Computed values

When interstitial hydrogen diffusion in dinickel silicide [Pnma] (highest-energy transition state of (100) in-plane migration, H with 2 Ni and 2 Si neighbors) is calculated with DFT-r2SCAN, the shortest H-Ni interatomic distance is 1.56 angstrom, the shortest H-Si interatomic distance is 1.82 angstrom, the separation of the hydrogen atom from the closest ideal H-neighboring nickel lattice site is 1.41 angstrom and the jump length λ of the hydrogen atom is 2.45 angstrom.
When interstitial H at the Σ7 (321)[-111] symmetric tilt grain boundary in CsCl-type NiAl (areal solute density 1.09 atoms/nm²) is calculated with DFT-r2SCAN, the d_min(H-Ni) is 1.68 angstrom, the d_min(H-Al) is 1.99 angstrom and the GB expansion along the plane normal, referenced to the clean GB is 0.04 angstrom.
When Hᵢ in Ni₂Al₃ [P3̄m1] (H at its preferred site, with 1 Ni and 1 Al in its coordination shell) is calculated with DFT-r2SCAN, the shortest H-Ni interatomic distance is 1.51 angstrom, the shortest H-Al interatomic distance is 1.91 angstrom and the separation of the hydrogen atom from the closest ideal H-neighboring nickel lattice site is 1.53 angstrom.
We ran DFT-r2SCAN on interstitial hydrogen diffusion in trinickel aluminide [Pm3̄m] (at the highest-energy saddle point for 3D diffusion, H coordinated by 2 Ni and 1 Al) (remark: run without spin, though r2SCAN would give the crystal moments) and found that its shortest H-Ni interatomic distance is 1.49 angstrom, its shortest H-Al interatomic distance is 1.81 angstrom, its separation of the hydrogen atom from the closest ideal H-neighboring nickel lattice site is 1.34 angstrom and its jump length λ of the hydrogen atom is 2.48 angstrom.